Calculated properties

[PBEsol] Co3W2 (Fdd2): E_form = 0.0 eV/atom
[PBEsol] HfNi5Sc4 (P4/mmm): E_form = -0.5 eV/atom